Task: estimate the rev-vdW-DF2 result for RhCl(CO) adsorbed on Rh(111) precovered with 6.0 CO per nm² (1.01 nm² cell).
Answer: shortest Rh(adsorbate)–Rh(surface) bond length 2.51 Å, shortest C-Rh distance (adsorbate C, surface Rh) 2.05 Å, shortest Cl-Rh distance (adsorbate Cl, surface Rh) 2.43 Å, Rh–C bond length in the adsorbate 1.95 Å, C–O bond length in the adsorbate 1.17 Å and Rh–Cl bond length in the adsorbate 2.33 Å